First-principles data

F5InMg (C2/c, monoclinic); the RPA on the volume (on r2SCAN's orbitals); volume by the RPA 12.99 Å³ per atom